First-principles data

At the r2SCAN level, Mg4 O5 V1 (space group No. 166) shows a magnetisation μ0M in r2SCAN of 0.00 T.

According to r2SCAN, allabogdanite (diiron phosphide) (space group No. 62) has a magnetisation μ0M in r2SCAN of 1.07 T.

At the r2SCAN level, CrTe (space group P4/nmm) shows a magnetisation μ0M in r2SCAN of 0.00 T.

According to r2SCAN, Fe1 Ga1 Ir4 Mn6 (space group No. 119) has a magnetisation μ0M in r2SCAN of 0.27 T, a self-consistent anisotropy field in r2SCAN of 44.6 T, a self-consistent bound on the energy product in r2SCAN of 14 kJ/m³ and a self-consistent magnetic hardness κ in r2SCAN of 9.12.

At the r2SCAN level, FePt (space group Imma) shows a magnetisation μ0M in r2SCAN of 1.47 T, a self-consistent anisotropy field in r2SCAN of 11.6 T, a self-consistent bound on the energy product in r2SCAN of 428 kJ/m³ and a self-consistent magnetic hardness κ in r2SCAN of 1.99.

At the r2SCAN level, Fe1 Ga1 Ir1 (space group No. 44) shows a magnetisation μ0M in r2SCAN of 0.98 T.

At the r2SCAN level, FeAu (space group P4/mmm) shows a magnetisation μ0M in r2SCAN of 1.21 T.

At the r2SCAN level, MnPo2 (space group Pa-3) shows a magnetisation μ0M in r2SCAN of 0.00 T.